Within r2SCAN, a 2D slab of Al4TeSeO2 is found to have a highest zone-centre vibration of the computed cell of 617.9 cm⁻¹.